Calculated properties

Compound; Symmetry; Method; Result
orthorhombic cesium triborate; P2_12_12_1, no. 19; r2SCAN; "mean Bader basin volume (Cs) 37.2 Å³; mean Bader basin volume (B) 1.5 Å³; mean Bader basin volume (O) 16.2 Å³"
cubic GaIrCrTi; F-43m, no. 216; r2SCAN; "mean Bader basin volume (Ti) 9.4 Å³; mean Bader basin volume (Cr) 12.0 Å³; mean Bader basin volume (Ir) 22.3 Å³; mean Bader basin volume (Ga) 12.8 Å³"
Na2Ni2USe4; P-1; r2SCAN; "mean Bader basin volume (Na) 10.1 Å³; mean Bader basin volume (Ni) 13.7 Å³; mean Bader basin volume (U) 20.0 Å³; mean Bader basin volume (Se) 32.5 Å³"
orthorhombic PtPdLa2Si4; Amm2, no. 38; r2SCAN; "mean Bader basin volume (La) 21.3 Å³; mean Bader basin volume (Pd) 20.5 Å³; mean Bader basin volume (Pt) 24.2 Å³; mean Bader basin volume (Si) 17.6 Å³"
orthorhombic MnRb2Se3; Cmcm, no. 63; r2SCAN+rVV10; "mean Bader basin volume (Rb) 28.7 Å³; mean Bader basin volume (Mn) 11.7 Å³; mean Bader basin volume (Se) 37.6 Å³"
tetragonal CuCoLa2; P4/mmm, no. 123; r2SCAN; "mean Bader basin volume (La) 23.5 Å³; mean Bader basin volume (Co) 23.3 Å³; mean Bader basin volume (Cu) 23.9 Å³"
Ti2TaAg; P4/mmm; r2SCAN; "mean Bader basin volume (Ti) 12.3 Å³; mean Bader basin volume (Ta) 23.2 Å³; mean Bader basin volume (Ag) 22.0 Å³"
monoclinic Na2H2Se; C2/c, no. 15; r2SCAN; "mean Bader basin volume (Na) 10.1 Å³; mean Bader basin volume (H) 7.8 Å³; mean Bader basin volume (Se) 46.1 Å³"
monoclinic MnBe2SrF8; C2/m, no. 12; r2SCAN+U; "mean Bader basin volume (Sr) 17.5 Å³; mean Bader basin volume (Be) 1.3 Å³; mean Bader basin volume (Mn) 10.2 Å³; mean Bader basin volume (F) 15.4 Å³"
tetragonal AcEuS2; P4/mmm, no. 123; r2SCAN+rVV10; "mean Bader basin volume (Eu) 20.8 Å³; mean Bader basin volume (Ac) 25.5 Å³; mean Bader basin volume (S) 30.3 Å³"
orthorhombic Zn2PtLa5; Pbam, no. 55; r2SCAN; "mean Bader basin volume (La) 27.0 Å³; mean Bader basin volume (Pt) 35.0 Å³; mean Bader basin volume (Zn) 31.0 Å³"
orthorhombic ZnCu4Ti; Pmmm, no. 47; r2SCAN; "mean Bader basin volume (Ti) 10.5 Å³; mean Bader basin volume (Cu) 13.2 Å³; mean Bader basin volume (Zn) 12.2 Å³"
rhombohedral HfCe3Tl3S8; R-3m, no. 166; r2SCAN+rVV10; "mean Bader basin volume (Tl) 31.2 Å³; mean Bader basin volume (Ce) 20.6 Å³; mean Bader basin volume (Hf) 12.6 Å³; mean Bader basin volume (S) 30.9 Å³"
trigonal Au2Hf4CN; P-3m1, no. 164; r2SCAN; "mean Bader basin volume (Hf) 13.0 Å³; mean Bader basin volume (Au) 25.4 Å³; mean Bader basin volume (C) 13.9 Å³; mean Bader basin volume (N) 12.2 Å³"
triclinic Ti2RbCl8; P-1, no. 2; r2SCAN+U+rVV10; "mean Bader basin volume (Rb) 29.1 Å³; mean Bader basin volume (Ti) 10.3 Å³; mean Bader basin volume (Cl) 33.3 Å³"
tetragonal Al2Nb2Ti; P4/mbm, no. 127; r2SCAN; "mean Bader basin volume (Ti) 12.8 Å³; mean Bader basin volume (Nb) 20.1 Å³; mean Bader basin volume (Al) 15.3 Å³"
MoP2; Cmc21; r2SCAN; "mean Bader basin volume (Mo) 13.2 Å³; mean Bader basin volume (P) 15.5 Å³"
monoclinic titanium triselenide; P2_1/m, no. 11; r2SCAN+rVV10; "mean Bader basin volume (Ti) 9.7 Å³; mean Bader basin volume (Se) 25.8 Å³"
rhombohedral lithium iron(III) phosphate; R-3, no. 148; r2SCAN+U; "mean Bader basin volume (Li) 3.2 Å³; mean Bader basin volume (Fe) 7.5 Å³; mean Bader basin volume (P) 2.8 Å³; mean Bader basin volume (O) 15.5 Å³"
SrCaCrNbO6; Pc; r2SCAN+U; "mean Bader basin volume (Sr) 15.1 Å³; mean Bader basin volume (Ca) 11.8 Å³; mean Bader basin volume (Cr) 7.5 Å³; mean Bader basin volume (Nb) 8.7 Å³; mean Bader basin volume (O) 12.6 Å³"
rhombohedral Ir2NiLa; R-3m, no. 166; r2SCAN; "mean Bader basin volume (La) 18.9 Å³; mean Bader basin volume (Ni) 12.0 Å³; mean Bader basin volume (Ir) 19.2 Å³"
Ca2Ir2GaSn3; Cm; r2SCAN; "mean Bader basin volume (Ca) 13.8 Å³; mean Bader basin volume (Ir) 26.4 Å³; mean Bader basin volume (Ga) 18.2 Å³; mean Bader basin volume (Sn) 24.5 Å³"
tetragonal Cu2SrAs2; P4/nmm, no. 129; r2SCAN; "mean Bader basin volume (Sr) 17.9 Å³; mean Bader basin volume (Cu) 14.4 Å³; mean Bader basin volume (As) 23.1 Å³"
Sc6CuAs2; P-62m; r2SCAN; "mean Bader basin volume (Sc) 13.9 Å³; mean Bader basin volume (Cu) 32.4 Å³; mean Bader basin volume (As) 32.5 Å³"